1. RbIrTe2 (space group P-3m1): DFT (PBEsol) hole mass (harmonic mean over directions) 1.133 m_e, shear modulus (Hill average) 28.12 GPa, Young's modulus (Hill average) 71.10 GPa, elastic constant C11 110.0 GPa, elastic constant C12 37.49 GPa
2. Hf3 N2 S2 Zr1 (space group P3m1, No. 156): DFT (PBEsol) lowest optical phonon at the zone centre (negative if imaginary) 81.41 cm⁻¹, resistivity from phonons at 300 K (in the basal plane) 18.99 μΩ cm, resistivity from phonons at 300 K (along c) 44.89 μΩ cm, electron-phonon coupling constant λ 0.594, electrons' mean free path at 300 K 5.134 nm